Calculated properties

Within rev-vdW-DF2, atomic C adsorbed on Ru(10-15) precovered with 8.9 CO per nm² (1.35 nm² cell) (remark: the search may have missed a lower arrangement of the layer) is found to have a shortest interfacial C–Ru bond, adsorbate C to surface Ru of 1.98 Å.